Simulation summary

SOGGA run on In6Au3Ba3SiGe2 (Fmm2, no. 42) (remark: doubtful: it includes the strain energy of another functional's geometry) finished: enthalpy of mixing ΔH_mix from the I4mm end members BaAuIn2Ge and BaAuIn2Si = -0.297 meV atom⁻¹